Calculations on LaCu2Ga2 (P4/nmm) (on the lattice of LaIr2Ga2) with PET-OMat-S (machine-learned potential) yield an elastic constant C44 of 19.33 GPa, a ν_VRH of 0.363, a longitudinal wave velocity of the polycrystalline aggregate of 3.758 km s⁻¹, a transverse acoustic velocity v_T in polycrystalline form of 1.740 km s⁻¹ and a θ_D^el of 217.5 K.

Calculations on nickel gallium sulfide (NiGa2S4) (C2/m, no. 12) (-4.5% biaxial strain in the (001) plane, other dimensions held) with HSE06+D3(BJ) yield a maximum local spin moment of 1.420 μ_B.

With DFT (PBEsol), we obtain for Pb2ZnTe3 (Immm, no. 71) (remark: without LO-TO splitting) a highest optical phonon frequency at Γ of 121 cm⁻¹.

With HISS, we obtain for C4O2S4 (P2_1/c, no. 14) (at 1.5 GPa) a computed E_g (direct) of 3.841 eV and a hole effective mass (harmonic mean over directions) of 2.927 m₀.

With DFT (PBEsol), we obtain for NiIn2O4 (Imma) a mean atomic volume of 12 Å^3/atom.

With HSE06 hybrid DFT, we obtain for Ba3Mg2Cu2As4 (P-3m1, no. 164) (+2% uniaxial strain along [11-20]) an average lateral strain of -0.387 %.

With DFT (PBEsol), we obtain for Pt5Ni2 (I4/mmm, no. 139) (+0.5% uniaxial strain along [110]) a density of states N(E) averaged over approximately E_F ± 0.2 eV of 1.727 states/eV per atom, a spin polarisation near the Fermi level of -14.52 %, a maximum local spin moment of 0.596 μ_B, an E(ε) − E(0) of 0.193 meV atom⁻¹ and a tension-positive uniaxial stress of 0.917 GPa.

Calculations on zirconium monogermanide (ZrGe) (P6_3/mmc, no. 194) (started as wurtzite) with SOGGA yield a mean atomic volume of 24 Å^3/atom.

Calculations on Ba2Sr4N3H3 (C2/m, no. 12) (+1.5% biaxial strain in the (010) plane, other dimensions held) with r2SCAN meta-GGA yield a CBM effective mass of 0.61 m₀.

With r2SCAN meta-GGA, we obtain for strontium orthovanadate (Sr3V2O8) (R-3m, no. 166) (+1.5% uniaxial strain along [1-100]) an average lateral strain of -0.381 %.

Calculations on Ag6Cu2Zn (Fmmm, no. 69) with DFT (PBEsol) yield a lowest ω_opt(Γ) (< 0 if imaginary) of 76.07 cm⁻¹.

Calculations on hafnium pentatelluride (HfTe5) (Cmcm, no. 63) with DFT-LDA (remark: doubtful: it includes the strain energy of another functional's geometry) yield a formation energy of -0.4 eV/atom.

Calculations on MgAg2SiTe4 (I-42m, no. 121) (-1.5% uniaxial strain along [110]) with M08-SO yield a computed E_g of 3.0 eV.

Calculations on SrRh6Sn3As (P-6m2, no. 187) with rSCAN (remark: doubtful: it includes the strain energy of another functional's geometry) yield a formation energy of -0.6 eV/atom.

Calculations on tantalum ditelluride (TaTe2) (R-3m, no. 166) with rVV10 yield an elastic constant C33 of 47.17 GPa, an elastic constant C44 of 11.77 GPa and a ν_VRH of 0.254.

Calculations on Pt5Sn2 (P4/mmm, no. 123) with SG4 yield a formation energy of -0.4 eV/atom.